Calculated properties

[DFT (r2SCAN)] Ga2Mg6Ge (space group #189): total magnetic moment per atom = 0.00 Bohr magnetons per atom
[DFT-PBEsol] Pd2Ca3H7 (space group #139): total magnetic moment per atom = 0.00 Bohr magnetons per atom
[r2SCAN+rVV10] Cs2TiOF4 (space group Pna21): total magnetic moment per atom = 0.00 Bohr magnetons per atom
[DFT (r2SCAN)] Rb3YP2 (space group Ibam): total magnetic moment per atom = 0.00 Bohr magnetons per atom
[hybrid DFT (HSE06)] BiLaBa2O6 (space group #12): total magnetic moment per atom = 0.00 Bohr magnetons per atom
[DFT (r2SCAN)] PaLaO4 (space group #166): total magnetic moment per atom = 0.00 Bohr magnetons per atom
[DFT-PBEsol] Ru3Hf3GeAs2 (space group #189): total magnetic moment per atom = 0.00 Bohr magnetons per atom
[DFT-PBEsol] La4Si2PSe2 (space group #164): total magnetic moment per atom = 0.00 Bohr magnetons per atom
[DFT (r2SCAN)] Ta4HoC5 (space group #87) (remark: 4f moments left out): total magnetic moment per atom = 0.00 Bohr magnetons per atom
[DFT (r2SCAN)] MgCN2 (magnesium cyanamide) (space group #22): total magnetic moment per atom = 0.00 Bohr magnetons per atom
[DFT (r2SCAN)] LaGaGe7 (space group Amm2): total magnetic moment per atom = 0.00 Bohr magnetons per atom
[DFT (r2SCAN)] Li16Na2Sb (space group #164): total magnetic moment per atom = 0.00 Bohr magnetons per atom
[r2SCAN+rVV10] BeK4Sb2 (space group #166): total magnetic moment per atom = 0.00 Bohr magnetons per atom
[r2SCAN+rVV10] Ba2RbSbO (space group #123): total magnetic moment per atom = 0.00 Bohr magnetons per atom
[DFT (r2SCAN)] Zr4P4S (space group #87): total magnetic moment per atom = 0.00 Bohr magnetons per atom
[DFT (r2SCAN)] BePd3 (space group #123): total magnetic moment per atom = 0.00 Bohr magnetons per atom
[DFT (r2SCAN)] LiC3 (space group #191): total magnetic moment per atom = 0.00 Bohr magnetons per atom
[DFT-PBE] RhRuCaP2 (space group #129): total magnetic moment per atom = 0.00 Bohr magnetons per atom
[DFT (r2SCAN)] CaPt3As (space group I4mm): total magnetic moment per atom = 0.00 Bohr magnetons per atom
[r2SCAN+rVV10] SnCs2H2F4 (space group #12): total magnetic moment per atom = 0.00 Bohr magnetons per atom
[DFT (r2SCAN)] BiRb2F5 (space group #99): total magnetic moment per atom = 0.00 Bohr magnetons per atom
[DFT (r2SCAN)] Rb2MgSiO4 (space group Cmc21): total magnetic moment per atom = 0.00 Bohr magnetons per atom
[DFT (r2SCAN)] GaNaS2 (space group #140): total magnetic moment per atom = 0.00 Bohr magnetons per atom
[r2SCAN+rVV10] Pb2Bi2SiO12P2 (space group #24): total magnetic moment per atom = 0.00 Bohr magnetons per atom
[DFT (r2SCAN)] RaSn5 (space group P6/mmm): total magnetic moment per atom = 0.00 Bohr magnetons per atom
[DFT-PBE] skutterudite Pt4BaGe12: total magnetic moment per atom = 0.00 Bohr magnetons per atom
[hybrid DFT (HSE06)] pre-perovskite PbTiO3 (space group I4/m): total magnetic moment per atom = 0.00 Bohr magnetons per atom
[optB86b-vdW] Pb3Se2Br2 (space group R-3m): total magnetic moment per atom = 0.00 Bohr magnetons per atom
[rev-vdW-DF2] NbO3CN (space group #11): total magnetic moment per atom = 0.00 Bohr magnetons per atom
[BEEF-vdW] NiSc3C4 (space group #71): total magnetic moment per atom = 0.00 Bohr magnetons per atom
[DFT (LDA)] Y2SI2 (space group #164): total magnetic moment per atom = 0.00 Bohr magnetons per atom
[r2SCAN+rVV10] delafossite ScAgO2 (space group #166): total magnetic moment per atom = 0.00 Bohr magnetons per atom